Relaxed structures from a DFT study of interstitial Au at the 90° Shockley partial in Si (Fd-3m)

They can include metastable forms and reference structures, such as a clean host or a free molecule. Learned potentials proposed many of the starting structures, and made any amorphous part.

The defect in the dipole's cell (AuSi576, charge +1), relaxed in r2SCAN:
577
Lattice="18.8433 -18.9121 -0.0004 21.0148 18.9121 -0.0003 0 0 15.3992" pbc="T T T"
Si 16.465 -12.985 0.047
Si 23.087 -12.988 0.044
Si 18.679 -12.199 0.04
Si 25.259 -12.153 0.036
Si 11.932 -9.841 0.033
Si 14.173 -9.045 -0.001
Si 9.705 -5.787 0.047
Si 32.965 6.671 0.05
Si 26.252 9.061 -0.001
Si 28.492 9.859 0.033
Si 15.175 12.171 0.034
Si 21.758 12.212 0.04
Si 17.351 12.995 0.041
Si 23.972 13 0.049
Si 21.016 -16.15 0.102
Si 16.579 -15.344 0.088
Si 7.475 -6.654 0.053
Si 9.695 -3.371 0.068
Si 31.769 -2.911 0.109
Si 5.072 -2.747 0.11
Si 35.389 2.754 0.088
Si 8.648 2.899 0.128
Si 4.347 3.571 0.102
Si 30.713 5.855 0.062
Si 17.262 15.345 0.094
Si 23.877 15.359 0.094
Si 19.435 16.161 0.1
Si 37.981 -0.392 0.189
Si 2.494 0.406 0.195
Si 35.731 0.401 0.247
Si 4.748 -0.391 0.262
Si 31.719 -0.599 0.42
Si 9.091 0.621 0.532
Au 30.193 1.214 1.029
Si 11.358 0.631 1.423
Si 28.697 -0.624 1.55
Si 15.734 -0.395 1.687
Si 17.993 0.397 1.75
Si 24.631 0.406 1.699
Si 26.365 -5.92 1.846
Si 26.422 -3.578 1.812
Si 13.145 -3.473 1.822
Si 19.888 -3.542 1.825
Si 28.663 -2.93 1.82
Si 15.444 -2.741 1.816
Si 22.122 -2.737 1.816
Si 22.378 -0.385 1.753
Si 18.278 2.745 1.812
Si 24.946 2.751 1.818
Si 11.776 2.912 1.782
Si 27.242 3.499 1.828
Si 13.989 3.598 1.799
Si 20.513 3.552 1.824
Si 14.053 5.937 1.84
Si 15.297 -9.834 1.93
Si 21.948 -9.842 1.917
Si 28.521 -9.793 1.863
Si 17.528 -9.052 1.917
Si 24.144 -9.035 1.907
Si 30.741 -6.782 1.859
Si 17.555 -6.69 1.874
Si 24.158 -6.691 1.866
Si 13.083 -5.853 1.879
Si 19.787 -5.901 1.866
Si 20.626 5.91 1.865
Si 27.323 5.876 1.883
Si 16.258 6.705 1.862
Si 22.858 6.703 1.875
Si 9.687 6.802 1.858
Si 16.282 9.049 1.904
Si 22.897 9.066 1.917
Si 11.905 9.813 1.862
Si 25.128 9.85 1.93
Si 18.479 9.853 1.916
Si 17.709 -16.141 2.025
Si 19.904 -15.346 2.02
Si 13.103 -13.007 1.983
Si 19.792 -12.991 1.971
Si 15.331 -12.203 1.968
Si 21.989 -12.196 1.963
Si 10.815 -9.024 1.96
Si 10.827 -6.619 1.961
Si 32.92 -5.974 1.961
Si 6.319 -5.885 1.983
Si 32.866 -3.638 2.037
Si 6.248 -3.513 2.022
Si 35.014 -2.781 2.033
Si 8.467 -2.648 2.029
Si 5.443 2.77 2.037
Si 34.248 3.537 2.009
Si 7.57 3.664 2.04
Si 7.51 5.995 1.966
Si 29.581 6.638 1.981
Si 29.607 9.043 1.962
Si 18.448 12.206 1.962
Si 25.108 12.22 1.968
Si 20.644 13.002 1.971
Si 20.544 15.358 2.02
Si 22.74 16.153 2.027
Si 1.428 -0.399 2.114
Si 39.039 0.412 2.113
Si 32.038 2.664 2.096
Si 34.737 -0.434 2.228
Si 5.812 0.423 2.211
Si 8.09 -0.31 2.391
Si 32.482 0.289 2.441
Si 12.37 -0.303 3.417
Si 27.864 0.338 3.54
Si 25.62 -0.402 3.648
Si 14.662 0.407 3.587
Si 16.543 -3.54 3.748
Si 23.18 -3.538 3.747
Si 18.803 -2.751 3.747
Si 25.398 -2.75 3.733
Si 12.023 -2.645 3.739
Si 19.062 -0.399 3.683
Si 21.313 0.41 3.688
Si 14.993 2.75 3.716
Si 21.594 2.76 3.747
Si 17.215 3.541 3.74
Si 10.774 3.761 3.732
Si 18.639 -9.841 3.847
Si 25.225 -9.824 3.836
Si 20.853 -9.049 3.837
Si 27.422 -9.05 3.791
Si 14.194 -6.668 3.808
Si 20.876 -6.692 3.796
Si 27.421 -6.73 3.774
Si 29.644 -6.067 3.777
Si 16.448 -5.902 3.794
Si 23.089 -5.892 3.787
Si 29.663 -3.765 3.769
Si 28.357 2.668 3.751
Si 23.853 3.552 3.753
Si 17.321 5.898 3.783
Si 23.962 5.914 3.796
Si 10.78 6.066 3.771
Si 12.998 6.743 3.769
Si 19.536 6.7 3.794
Si 26.215 6.684 3.815
Si 13.002 9.063 3.789
Si 19.571 9.058 3.836
Si 15.198 9.839 3.832
Si 21.786 9.852 3.847
Si 16.577 -15.344 3.945
Si 16.464 -12.986 3.9
Si 23.086 -12.99 3.894
Si 18.678 -12.199 3.89
Si 25.258 -12.157 3.885
Si 11.929 -9.851 3.883
Si 14.168 -9.049 3.85
Si 7.475 -6.653 3.903
Si 9.705 -5.787 3.897
Si 9.696 -3.371 3.918
Si 30.718 3.373 3.938
Si 30.715 5.795 3.905
Si 32.95 6.66 3.903
Si 26.252 9.063 3.852
Si 28.491 9.861 3.887
Si 15.173 12.174 3.883
Si 21.757 12.211 3.89
Si 17.351 12.994 3.895
Si 23.972 12.999 3.899
Si 23.877 15.359 3.945
Si 21.016 -16.151 3.953
Si 31.785 -2.897 3.983
Si 5.072 -2.747 3.96
Si 2.493 0.404 4.047
Si 35.386 2.754 3.964
Si 8.649 2.9 3.977
Si 4.347 3.57 3.952
Si 17.257 15.343 3.955
Si 19.432 16.159 3.954
Si 4.748 -0.391 4.112
Si 37.992 -0.394 4.057
Si 35.75 0.405 4.134
Si 31.33 -0.624 4.366
Si 9.093 0.622 4.38
Si 29.047 -0.616 5.276
Si 11.359 0.631 5.271
Si 15.733 -0.395 5.538
Si 28.639 -2.899 5.646
Si 22.36 -0.386 5.623
Si 17.992 0.397 5.602
Si 24.6 0.417 5.59
Si 11.775 2.913 5.631
Si 13.988 3.599 5.648
Si 28.521 -9.796 5.714
Si 30.742 -6.792 5.714
Si 17.554 -6.692 5.725
Si 24.16 -6.693 5.716
Si 13.083 -5.854 5.728
Si 19.786 -5.901 5.716
Si 26.367 -5.926 5.695
Si 26.423 -3.588 5.659
Si 13.144 -3.473 5.672
Si 19.887 -3.543 5.677
Si 15.443 -2.74 5.667
Si 22.12 -2.737 5.67
Si 18.277 2.746 5.663
Si 24.951 2.758 5.675
Si 27.253 3.5 5.687
Si 20.512 3.553 5.676
Si 14.052 5.937 5.689
Si 20.625 5.911 5.715
Si 27.329 5.876 5.737
Si 16.257 6.707 5.711
Si 22.858 6.703 5.727
Si 9.687 6.8 5.708
Si 11.905 9.805 5.715
Si 13.096 -13.018 5.832
Si 19.792 -12.991 5.821
Si 15.322 -12.209 5.817
Si 21.989 -12.196 5.813
Si 15.294 -9.838 5.779
Si 21.948 -9.842 5.767
Si 17.526 -9.054 5.767
Si 10.814 -9.025 5.809
Si 24.143 -9.036 5.756
Si 10.826 -6.62 5.81
Si 32.92 -5.986 5.816
Si 6.32 -5.885 5.834
Si 7.51 5.994 5.816
Si 29.592 6.63 5.817
Si 29.609 9.036 5.81
Si 16.281 9.051 5.753
Si 22.897 9.065 5.767
Si 18.479 9.852 5.766
Si 25.128 9.85 5.782
Si 18.447 12.204 5.814
Si 25.108 12.22 5.819
Si 20.644 13.002 5.821
Si 17.711 -16.142 5.878
Si 19.905 -15.346 5.871
Si 32.868 -3.656 5.893
Si 6.249 -3.513 5.871
Si 34.997 -2.764 5.884
Si 8.468 -2.648 5.879
Si 31.964 2.652 5.885
Si 5.444 2.77 5.886
Si 34.187 3.522 5.865
Si 7.571 3.663 5.889
Si 20.543 15.357 5.871
Si 22.74 16.152 5.878
Si 1.434 -0.4 5.971
Si 39.047 0.412 5.974
Si 34.629 -0.418 6.05
Si 5.816 0.423 6.059
Si 8.093 -0.31 6.24
Si 32.339 0.311 6.226
Si 12.367 -0.303 7.266
Si 28.041 0.315 7.279
Si 25.74 -0.396 7.447
Si 14.657 0.408 7.436
Si 19.056 -0.399 7.539
Si 21.303 0.413 7.55
Si 27.423 -9.049 7.641
Si 20.881 -6.69 7.645
Si 27.424 -6.729 7.623
Si 29.643 -6.053 7.623
Si 16.448 -5.902 7.644
Si 23.095 -5.886 7.635
Si 29.651 -3.749 7.59
Si 16.543 -3.539 7.598
Si 23.193 -3.53 7.595
Si 18.802 -2.751 7.597
Si 25.415 -2.739 7.573
Si 12.022 -2.645 7.588
Si 28.395 2.657 7.588
Si 14.991 2.752 7.566
Si 21.595 2.762 7.599
Si 17.212 3.543 7.589
Si 23.856 3.556 7.605
Si 10.774 3.76 7.582
Si 17.32 5.899 7.632
Si 23.964 5.917 7.649
Si 10.78 6.065 7.621
Si 12.999 6.74 7.62
Si 19.534 6.701 7.644
Si 13.003 9.059 7.642
Si 16.461 -12.988 7.747
Si 23.088 -12.989 7.743
Si 18.676 -12.2 7.739
Si 25.259 -12.156 7.735
Si 11.931 -9.848 7.732
Si 18.639 -9.84 7.696
Si 25.227 -9.823 7.686
Si 14.169 -9.047 7.699
Si 20.854 -9.047 7.686
Si 14.195 -6.667 7.658
Si 9.705 -5.787 7.747
Si 30.72 5.797 7.749
Si 26.218 6.684 7.665
Si 32.951 6.665 7.75
Si 19.571 9.057 7.686
Si 26.253 9.063 7.703
Si 15.199 9.834 7.685
Si 21.785 9.852 7.697
Si 28.493 9.859 7.734
Si 15.173 12.167 7.735
Si 21.758 12.211 7.739
Si 17.346 13 7.743
Si 23.973 12.999 7.749
Si 21.02 -16.15 7.802
Si 16.565 -15.347 7.789
Si 7.476 -6.654 7.752
Si 9.696 -3.371 7.767
Si 31.778 -2.888 7.823
Si 5.074 -2.748 7.809
Si 35.369 2.755 7.801
Si 8.649 2.899 7.827
Si 30.728 3.381 7.765
Si 4.35 3.571 7.801
Si 17.251 15.352 7.8
Si 23.879 15.357 7.793
Si 19.427 16.161 7.802
Si 37.956 -0.395 7.891
Si 2.508 0.407 7.894
Si 4.757 -0.391 7.962
Si 35.693 0.399 7.952
Si 31.334 -0.61 8.223
Si 9.091 0.621 8.231
Si 29.063 -0.618 9.13
Si 11.358 0.631 9.122
Si 15.725 -0.394 9.387
Si 24.668 0.406 9.396
Si 26.368 -5.923 9.542
Si 26.428 -3.585 9.503
Si 13.143 -3.473 9.522
Si 19.891 -3.541 9.524
Si 28.644 -2.899 9.486
Si 15.441 -2.741 9.516
Si 22.126 -2.734 9.514
Si 22.402 -0.386 9.453
Si 17.979 0.399 9.45
Si 18.273 2.747 9.511
Si 24.966 2.751 9.517
Si 11.775 2.912 9.482
Si 27.27 3.485 9.518
Si 13.988 3.599 9.5
Si 20.507 3.555 9.524
Si 14.051 5.937 9.542
Si 15.296 -9.836 9.628
Si 21.949 -9.841 9.616
Si 28.521 -9.796 9.563
Si 17.527 -9.053 9.616
Si 24.144 -9.035 9.605
Si 30.74 -6.787 9.558
Si 17.557 -6.69 9.573
Si 24.162 -6.692 9.564
Si 13.082 -5.853 9.578
Si 19.789 -5.899 9.565
Si 20.624 5.913 9.565
Si 27.337 5.865 9.58
Si 16.257 6.705 9.563
Si 22.856 6.706 9.576
Si 9.688 6.8 9.558
Si 16.282 9.048 9.604
Si 22.896 9.068 9.617
Si 11.904 9.809 9.563
Si 18.478 9.852 9.615
Si 25.128 9.852 9.63
Si 17.711 -16.14 9.718
Si 19.905 -15.345 9.716
Si 13.098 -13.015 9.678
Si 19.793 -12.99 9.669
Si 15.324 -12.206 9.666
Si 21.989 -12.195 9.661
Si 10.815 -9.024 9.657
Si 10.826 -6.619 9.659
Si 32.918 -5.981 9.664
Si 6.32 -5.885 9.683
Si 32.862 -3.649 9.734
Si 6.249 -3.513 9.721
Si 34.993 -2.761 9.733
Si 8.469 -2.648 9.729
Si 31.969 2.657 9.716
Si 5.445 2.77 9.737
Si 34.191 3.526 9.71
Si 7.571 3.663 9.74
Si 7.51 5.994 9.666
Si 29.595 6.632 9.659
Si 29.61 9.037 9.659
Si 18.447 12.205 9.659
Si 25.109 12.221 9.669
Si 20.644 13.002 9.669
Si 20.545 15.356 9.716
Si 22.741 16.152 9.724
Si 1.435 -0.399 9.804
Si 39.05 0.414 9.793
Si 34.63 -0.414 9.902
Si 5.816 0.424 9.912
Si 8.093 -0.31 10.092
Si 32.342 0.319 10.081
Si 12.366 -0.303 11.118
Si 28.046 0.309 11.132
Si 25.743 -0.397 11.295
Si 14.656 0.407 11.289
Si 29.65 -3.749 11.434
Si 16.544 -3.539 11.446
Si 23.192 -3.529 11.441
Si 18.803 -2.75 11.443
Si 25.414 -2.739 11.417
Si 12.021 -2.645 11.439
Si 19.058 -0.399 11.375
Si 21.307 0.411 11.371
Si 28.405 2.652 11.427
Si 14.991 2.75 11.416
Si 21.593 2.76 11.441
Si 17.212 3.542 11.441
Si 23.853 3.553 11.44
Si 10.774 3.761 11.433
Si 18.642 -9.837 11.545
Si 25.226 -9.823 11.535
Si 14.171 -9.045 11.548
Si 20.856 -9.046 11.535
Si 27.423 -9.048 11.49
Si 14.196 -6.665 11.506
Si 20.882 -6.688 11.494
Si 27.424 -6.728 11.471
Si 29.644 -6.053 11.471
Si 16.449 -5.901 11.493
Si 23.096 -5.885 11.484
Si 17.32 5.898 11.483
Si 23.964 5.915 11.493
Si 10.78 6.066 11.472
Si 12.997 6.744 11.471
Si 19.534 6.701 11.494
Si 26.219 6.681 11.505
Si 13.001 9.065 11.492
Si 19.571 9.059 11.535
Si 26.253 9.061 11.549
Si 15.199 9.835 11.534
Si 21.785 9.853 11.547
Si 21.016 -16.15 11.65
Si 16.579 -15.34 11.635
Si 16.467 -12.982 11.595
Si 23.087 -12.99 11.593
Si 18.68 -12.196 11.588
Si 25.258 -12.156 11.585
Si 11.932 -9.845 11.58
Si 7.476 -6.654 11.602
Si 9.705 -5.787 11.597
Si 9.695 -3.371 11.618
Si 35.388 2.765 11.638
Si 30.738 3.389 11.595
Si 30.725 5.803 11.593
Si 32.956 6.67 11.596
Si 28.493 9.86 11.581
Si 15.174 12.168 11.58
Si 21.758 12.212 11.589
Si 17.35 12.996 11.589
Si 23.972 13 11.599
Si 17.257 15.346 11.641
Si 23.878 15.36 11.643
Si 19.432 16.159 11.647
Si 31.777 -2.885 11.669
Si 5.073 -2.747 11.659
Si 37.997 -0.393 11.72
Si 2.494 0.405 11.741
Si 8.649 2.9 11.678
Si 4.348 3.57 11.65
Si 4.748 -0.391 11.81
Si 35.761 0.414 11.759
Si 31.339 -0.608 12.08
Si 9.091 0.622 12.083
Si 29.057 -0.621 12.996
Si 11.357 0.631 12.973
Si 15.733 -0.395 13.236
Si 24.617 0.408 13.215
Si 26.417 -3.588 13.349
Si 28.63 -2.899 13.324
Si 22.369 -0.386 13.288
Si 17.993 0.397 13.298
Si 11.775 2.912 13.332
Si 27.242 3.492 13.325
Si 13.988 3.599 13.35
Si 28.521 -9.792 13.414
Si 30.738 -6.778 13.411
Si 17.557 -6.688 13.423
Si 24.16 -6.693 13.414
Si 13.084 -5.853 13.427
Si 19.788 -5.899 13.414
Si 26.367 -5.926 13.391
Si 13.145 -3.472 13.372
Si 19.89 -3.541 13.373
Si 15.443 -2.74 13.365
Si 22.124 -2.737 13.362
Si 18.277 2.745 13.361
Si 24.945 2.749 13.358
Si 20.512 3.552 13.372
Si 14.052 5.937 13.39
Si 20.626 5.911 13.413
Si 27.331 5.87 13.427
Si 16.257 6.706 13.413
Si 22.858 6.703 13.423
Si 9.687 6.803 13.409
Si 11.903 9.816 13.416
Si 13.108 -13 13.525
Si 19.792 -12.99 13.519
Si 15.333 -12.198 13.516
Si 21.989 -12.196 13.512
Si 15.3 -9.83 13.477
Si 21.948 -9.842 13.466
Si 10.816 -9.023 13.507
Si 17.531 -9.05 13.466
Si 24.143 -9.036 13.455
Si 10.827 -6.619 13.51
Si 32.923 -5.984 13.512
Si 6.319 -5.885 13.532
Si 32.013 2.686 13.528
Si 7.51 5.996 13.516
Si 29.591 6.634 13.501
Si 16.282 9.05 13.454
Si 29.61 9.04 13.508
Si 22.897 9.066 13.466
Si 18.479 9.852 13.465
Si 25.128 9.85 13.478
Si 18.448 12.205 13.509
Si 25.108 12.22 13.518
Si 20.644 13.003 13.52
Si 17.711 -16.14 13.569
Si 19.906 -15.345 13.567
Si 32.871 -3.652 13.571
Si 6.248 -3.513 13.571
Si 35.008 -2.771 13.576
Si 8.467 -2.648 13.579
Si 5.443 2.77 13.587
Si 34.224 3.547 13.551
Si 7.57 3.664 13.59
Si 20.545 15.358 13.566
Si 22.741 16.153 13.575
Si 1.429 -0.398 13.661
Si 34.744 -0.414 13.699
Si 39.04 0.413 13.653
Si 5.811 0.423 13.76
Si 32.512 0.355 13.816
Si 8.089 -0.31 13.941
Si 27.904 0.28 14.947
Si 12.369 -0.303 14.967
Si 25.636 -0.423 15.121
Si 14.661 0.407 15.137
Si 19.064 -0.399 15.229
Si 21.314 0.411 15.229
Si 27.424 -9.042 15.341
Si 20.875 -6.694 15.344
Si 27.424 -6.72 15.323
Si 29.644 -6.038 15.326
Si 16.45 -5.901 15.343
Si 23.088 -5.895 15.334
Si 29.627 -3.726 15.279
Si 16.545 -3.538 15.297
Si 23.179 -3.543 15.294
Si 18.804 -2.751 15.294
Si 25.398 -2.762 15.269
Si 12.022 -2.646 15.289
Si 28.309 2.662 15.264
Si 14.993 2.75 15.265
Si 21.595 2.76 15.293
Si 17.215 3.541 15.289
Si 23.856 3.551 15.295
Si 10.774 3.761 15.282
Si 17.321 5.898 15.332
Si 23.963 5.913 15.344
Si 10.78 6.066 15.321
Si 12.998 6.742 15.319
Si 19.536 6.7 15.343
Si 13.003 9.063 15.34
Si 18.639 -9.841 15.396
Si 25.227 -9.819 15.385
Si 20.852 -9.05 15.386
Si 14.196 -6.664 15.357
Si 30.768 3.452 15.39
Si 26.216 6.681 15.357
Si 19.572 9.058 15.385
Si 15.199 9.837 15.384
Si 21.786 9.852 15.396
